At the PBEsol level, Zr<sub>4</sub>VO<sub>3</sub>N<sub>2</sub> in R-3m shows a V/N of 11.3 Å³ per atom.
According to r2SCAN, Pd4Cu3Ge in I4/mmm has a V/N of 13.5 Å³ per atom.